Computed values

Task: estimate the r²SCAN+rVV10//rev-vdW-DF2 result for the reaction BH2F* → BH2* + F* on Ru(0001) (remark: the same calculation in rev-vdW-DF2 missed its lab check; a bond is so stretched that an adsorbate may be little more than its pieces).
Answer: forward activation barrier from the adsorbed reactant 1.38 eV